First-principles data

compound & case & theory & remark & result \\
\hline
amorphous indium gallium zinc oxide with an atomic ratio of In:Ga:Zn = 1:3:2 & O atom (bonded to 2 Ga and 1 Zn; 3.53 Å from the defect) at interstitial H (charge -1; as H on metal; nearest metals Ga at 1.6 Å, Zn at 2.3 Å, Zn at 2.4 Å, Ga at 2.7 Å and Zn at 3.1 Å) & HSE06 on r²SCAN geometries & such values missed their lab check; a learned potential made the glass; usually not the lowest form at this charge & NQCC C_Q for ¹⁷O 5.80 MHz \\
amorphous oxide of In and Ga in the atomic ratio 1:5 & O atom (bonded to 1 In and 2 Ga at 1.82 to 2.16 Å), defect-free quenched configuration #7 & r²SCAN with semicore states & such values missed their lab check; a learned potential made the glass & NQCC C_Q for ¹⁷O 5.76 MHz \\
amorphous In-Ga-Zn oxide (In:Ga:Zn = 2:3:1) & O atom (bonded to 1 In and 2 Ga; 3.10 Å from the defect) at interstitial H (charge -1; as a hydroxyl; nearest metals In at 2.3 Å, Ga at 2.5 Å, Ga at 2.6 Å, Ga at 2.7 Å and Zn at 3.0 Å) & LAK on r²SCAN geometries & such values missed their lab check; a learned potential made the glass; metals trap two of the electrons, and in HSE06 such forms are almost never as stable as charge +1; includes a lasting rearrangement of the glass & NQCC C_Q for ¹⁷O 5.35 MHz \\
amorphous oxide of In and Zn in the atomic ratio 2:1 & O atom (bonded to 2 In and 2 Zn; 3.20 Å from the defect) at two interstitial H from a split H2 (charge 0; as one H on metal and a hydroxyl; the metals nearest to either H are Zn at 1.8 Å, In at 2.0 Å, Zn at 2.5 Å, In at 2.6 Å and In at 2.6 Å) & LAK on r²SCAN geometries & such values missed their lab check; a learned potential made the glass & NQCC C_Q for ¹⁷O 1.77 MHz \\
amorphous oxide of In and Zn in the atomic ratio 1:1 & O atom (bonded to 2 In and 1 Zn at 1.89 to 2.12 Å), defect-free quenched configuration #6 & r²SCAN with semicore states & such values missed their lab check; a learned potential made the glass & NQCC C_Q for ¹⁷O 4.00 MHz \\
amorphous oxide of Ga and Zn in the atomic ratio 1:1 & O atom (bonded to 4 Zn at 1.94 to 1.99 Å), defect-free quenched configuration #7 & r²SCAN with semicore states & such values missed their lab check; a learned potential made the glass & NQCC C_Q for ¹⁷O 0.66 MHz \\
amorphous indium gallium zinc oxide with an atomic ratio of In:Ga:Zn = 2:1:2 & O atom (bonded to 1 In, 1 Ga and 2 Zn; 2.58 Å from the defect) at an O vacancy holding one H (charge -1; as H on metal; the missing O was bonded to 1 In, 1 Ga and 1 Zn; nearest metals Ga at 1.8 Å, Zn at 1.9 Å, Zn at 2.5 Å, In at 2.7 Å and Ga at 3.6 Å) & DFT-r2SCAN & such values missed their lab check; a learned potential made the glass; it may ionize in a larger cell; metals trap two of the electrons, and in HSE06 such forms are almost never as stable as charge +1 & NQCC C_Q for ¹⁷O -3.59 MHz; electric field gradient asymmetry parameter 0.14 \\
amorphous oxide of Ga and Zn in the atomic ratio 1:2 & O atom (bonded to 4 Zn; 2.13 Å from the defect) at an O vacancy with one H 3.9 Å away (charge -1; as H on metal; the missing O was bonded to 4 Zn; the metals nearest to the vacant site are Zn at 1.6 Å, Zn at 1.8 Å, Zn at 1.9 Å, Zn at 2.1 Å and Zn at 2.9 Å) & DFT-r2SCAN & such values missed their lab check; a learned potential made the glass; it may ionize in a larger cell; metals trap two of the electrons, and in HSE06 such forms are almost never as stable as charge +1 & NQCC C_Q for ¹⁷O 0.38 MHz; electric field gradient asymmetry parameter 0.45 \\